Crystal	Space group	Case	Method	Remark	Result
Ga on S's site in free-standing monolayer GaS	-	-	HSE06	the defect holds the carrier little better than the perfect sheet does; the same atoms are lower as another defect; such values missed their lab check	(2+/+) thermodynamic transition level above the valence band edge -0.22 eV; (2+/+) thermodynamic transition level below the conduction band edge 3.46 eV; CTL (+2/+1) w.r.t. vacuum -6.99 eV
free pair of neutral fluorine and thallium atoms	-	lowest-energy state found, classical scattering from the repulsive branch, as a function of c.m. collision energy	scalar-relativistic PBE0	not checked against measurements	σMT(E = 100 eV) 3.46 Å²; σMT(E = 300 eV) 2.10 Å²; σMT(E = 1000 eV) 1.08 Å²; σMT(E = 3000 eV) 0.527 Å²
extra Rb atom in organosilicate glass (SiCOH) with CH2 as a quarter of its bridges	-	midgap Fermi level	r2SCAN	not checked against measurements; the glass is a bond-switching model	most stable charge state 1 e
clean (100)-oriented TiN surface	-	surface N atom (bonded to 5 Ti, and to Si of the adsorbate; level with the adsorbate-free surface's top heavy atom) beside intact adsorbed trisilylamine, adsorption density 0.86 nm⁻²	r²SCAN ΔSCF on r²SCAN+rVV10 geometries	its lab check passed, but had no case like this; at best metastable, as a reacted form is lower	N 1s core-level binding energy relative to EF (calibrated against one experimental peak) 397.49 eV; N 1s relative binding energy (substrate line set to zero) 0.28 eV; initial-state contribution to the N 1s core-level shift relative to the substrate peak -0.01 eV; final-state contribution to the N 1s core-level shift relative to the substrate peak 0.29 eV
polar orthorhombic (Pca21) ZrO2 with Y on 6.25% of the cation sites and compensating vacancies on 1.56% of the O sites, with the dopants filling adjacent cation planes in turn, normal to the polar phase's b axis	-	unstrained Zr30Y2O63 supercell	r²SCAN+rVV10	-	average Z*_Born(Y) 4.00 e; average Z*_Born(Zr) 5.34 e; average Z*_Born(O) -2.67 e
free pair of neutral argon and germanium atoms	-	lowest state found, E(AB) − E(A) − E(B)	scalar-relativistic MP2	not checked against measurements	V(r = 1.5 Å) 13.70 eV; V(r = 1.6 Å) 9.280 eV; V(r = 1.8 Å) 4.322 eV; V(r = 2 Å) 2.019 eV; V(r = 2.2 Å) 0.914 eV; V(r = 2.4 Å) 0.378 eV
extra hydrogen atom in an interstitial position near the boundary between HfO2/SiO2 and the (001) face of Si0.75Ge0.25 strained to match silicon	-	0.5 Å inside Si0.75Ge0.25 from interface 4, where its bottom (001) surface meets SiO2, bonds to 1 Si in charge state +1 and to 1 Si in charge state -1	r2SCAN	one site in one model; shallow levels aren't counted	q(EF = E_VBM), Si0.75Ge0.25 1 e; stable charge state for the Fermi level at the Si0.75Ge0.25 conduction band minimum -1 e
nickel disilicide (NiSi2)	Fm-3m	randomly distributed O interstitials, N_defects/N_sites = 2.9/100	LDA on PBEsol geometries	-	N(EF) 0.29 states/(eV atom)
an isolated pair of neutral C and Hg atoms	-	lowest electronic state found, relative to the separate atoms	scalar-relativistic CCSD(T)	not checked against measurements	V(r = 0.2 Å) 7569.9 eV; V(r = 0.25 Å) 4688.3 eV; V(r = 0.3 Å) 3076.8 eV; V(r = 0.35 Å) 2079.7 eV; V(r = 0.4 Å) 1452.0 eV; V(r = 0.45 Å) 1046.9 eV
aqueous half-reaction [Cu(C3H5NO2S)(H2O)3] + e⁻ ⇌ [Cu(C3H5NO2S)(H2O)]⁻ + 2 H2O	-	ligand, in any protonation state: L-cysteinate	PBE0-D3(BJ)/SMD//B3LYP-D4 with no outer waters and a literature proton hydration energy	the same calculation in ωB97M-V/SMD missed its lab check; the method's mean absolute error on like measurements is 0.38 V	standard-state reduction potential referenced to SHE -0.13 V
free pair of neutral nickel and germanium atoms	-	lowest electronic state found, unrestricted calculation	scalar-relativistic r²SCAN	-	expectation value of the S² operator with the atoms 2 Å apart 0.31
AlMe3 adsorbed on fluorinated MgO(111), with 13.1 bridging F per nm²	-	coverage 1.09 per nm², intact	r²SCAN+rVV10	-	surface deformation energy 0.04 eV; molecular deformation energy on adsorption 0.06 eV; interaction energy of the deformed adsorbate and surface -0.56 eV; dispersion component of the adsorption energy from the nonlocal correlation functional -0.29 eV